Computed values

tetragonal Cl3FrTl2 [I4/mmm], (100) surface plane, d_slab = 9.4 Å; DFT-PBEsol; electron affinity: 1.9 eV
Sb2Te5, neutral V_{Te} (3-fold site) in a sheet, cell size N_atoms = 35; HISS (remark: doubtful); electron affinity: 4.3 eV